DFT results

[r2SCAN+rVV10] tetragonal V3B2(201) on cubic Ge(110) (remark: this method failed a lab check: work of separation): ideal work of separation (W_sep) = 2.87 J m⁻²
[r2SCAN+rVV10] P-3m1 ZrTe2(0001) on P3121 Te(10-10) (remark: this method failed a lab check: work of separation): ideal work of separation (W_sep) = 0.25 J m⁻²